Simulation summary

CGeHf3 (space group Cmcm) | PBEsol | min. optical phonon freq. at Γ (imag. as negative) 91.76 cm⁻¹
TiSiC2 (space group Pmn21) | PET-MAD-S 1.6 (machine-learned potential) | min. optical phonon freq. at Γ (imag. as negative) 198.2 cm⁻¹